Calculated properties

Within r2SCAN+rVV10, a shorted MIM capacitor with a wurtzite Al<sub>0.67</sub>Sc<sub>0.33</sub>N(0001) dielectric and Pt(111) electrodes (8 cation monolayers, zigzag cation ordering, fcc Pt electrodes strained to the film's in-plane lattice, abrupt single-domain, electrode metal of the first plane at the top interface swapped for W, P pointing from the bottom interface toward the top one) (remark: the same calculation in HSE06 missed its lab check; an electrode reconstructed) is found to have an n-type Schottky barrier with polarisation pointing away from the interface of 1.81 eV, an E<sub>C</sub> − E<sub>F</sub> at the interface that the polarisation points towards of 1.54 eV, a depth of the valence-band maximum below the electrode Fermi level (P away from the interface) of 1.43 eV and a depth of the valence-band maximum below the electrode Fermi level (P toward the interface) of 1.70 eV.
a short-circuited VN(111)/Ga<sub>0.67</sub>Sc<sub>0.33</sub>N(0001)/VN(111) capacitor with a wurtzite film and N-terminated electrodes (8-cation-plane alloy slab with ordered zigzag chains of the minor cation, VN in the NaCl structure epitaxially strained to the slab, atomically abrupt contacts, no domain walls) was studied in spin-polarized r2SCAN+rVV10 on geometries relaxed without spin (remark: the same calculation in HSE06 missed its lab check; an electrode reconstructed), where its n-type Schottky barrier with polarisation pointing away from the interface equals 2.66 eV, its E<sub>C</sub> − E<sub>F</sub> at the interface that the polarisation points towards equals 2.32 eV, its depth of the valence-band maximum below the electrode Fermi level (P away from the interface) equals 0.79 eV and its depth of the valence-band maximum below the electrode Fermi level (P toward the interface) equals 1.13 eV.